## tetragonal CoFe6 in I4/mmm, (110) face, slab thickness = 4.0 Å
DFT (PBEsol) results
density of states within about 0.2 eV of the Fermi energy: 1.140 states/eV per atom
spin polarization around the Fermi energy: -47.95 %
largest single-site spin moment (m_max): 2.681 μ_B